When a boron–vacancy defect pair (B_{Mg}–V_{Mg}) in magnesium oxide (MgO) (charge 0, spin 1/2, about Cs symmetry, nucleus: Mg with 6 O at 2.00 to 2.23 Å, 2.23 Å from the atom with the most spin) is calculated with PBEsol on HSE06 geometries (remark: HSE06, which gave the structure, may spread the hole too far), the quadrupole coupling eQVzz/h of ²⁵Mg is 2.25 MHz and the net spin on the atom (in its Voronoi cell) is 0.005 electrons.